Computed values

formula, system, functional, result
TS for the homogeneous vapor-phase exchange of ligands that converts ZrF4 and BCl3 into ZrClF3 and BCl2F, step 1 of the 2-step singlet mechanism, ωB97X-D3(BJ), Zr-F distance (bond that the reaction breaks) 1.97 Å; Zr-F Mayer bond order (bond that the reaction breaks) 0.68; B-Cl distance (bond that the reaction breaks) 1.82 Å; B-Cl Mayer bond order (bond that the reaction breaks) 1.03; Zr-Cl distance (bond that the reaction forms) 2.81 Å; Zr-Cl Mayer bond order (bond that the reaction forms) 0.29
reaction of ZrF4 with Si2Cl6 to form Zr(SiCl3)F3 and SiCl3F in the gas phase, -, ωB97X-D3(BJ), Zr-F distance (reacting bond in the first reactant) 1.90 Å; Zr-F Mayer bond order (reacting bond in the first reactant) 0.92; Hirshfeld charge on the Zr in the first reactant 1.06 e; Si-Si distance (reacting bond in the second reactant) 2.31 Å; Si-Si Mayer bond order (reacting bond in the second reactant) 0.90; Hirshfeld charge on the Si at the reaction site in the second reactant 0.24 e
association complex formed by ZrH2F2 and AlH3 in the gas phase before they exchange ligands to yield ZrH3F and AlH2F, multiplicity: singlet, ωB97X-D3(BJ), Zr-F distance (bond that the reaction breaks) 1.90 Å; Zr-F Mayer bond order (bond that the reaction breaks) 0.95; Al-H distance (bond that the reaction breaks) 1.70 Å; Al-H Mayer bond order (bond that the reaction breaks) 0.56; Zr-H distance (bond that the reaction forms) 2.05 Å; Zr-H Mayer bond order (bond that the reaction forms) 0.39